We ran ωB97M-V/C-PCM//B3LYP-D4 on In–O bond scission in In(OH)<sub>2</sub>(H<sub>2</sub>O)-OIn(OH)<sub>2</sub>(H<sub>2</sub>O), a molecular model of In<sub>2</sub>O<sub>3</sub>, via acidic hydrolysis with H<sub>3</sub>O⁺ in water (3 more waters included explicitly, 1 mol dm⁻³ etchant, proceeds by hydrolysis) (remark: this method missed its lab check; the change with temperature is unreliable; the metal has fewer neighbors than in many solids, so may react far more easily than its film; the metal may hold too few waters; ωB97M-V's barriers on metals are below measured ones; forms with a further bridge, which can be much lower, were left out) and found that its base-10 logarithm of the per-bond Eyring rate in s⁻¹ at 80 °C and an etchant concentration of 1 mol L⁻¹ is 3.0 and its base-10 logarithm of the per-bond Eyring rate in s⁻¹ at 160 °C and an etchant concentration of 1 mol L⁻¹ is 4.7. We ran B2GP-PLYP-D3(BJ)//ωB97X-D3(BJ) on the gas-phase dissociative electron attachment e⁻ + SiH3(NMe2) → SiH3 + NMe2⁻ (remark: not checked against measurements) and found that its 0 K thermochemical threshold energy is 3.33 eV.